DFT results

Q: What does mBJ give for HfSnSi2O8 in I-4m2?
A: The calculated direct gap Eg,dir is 4.308 eV.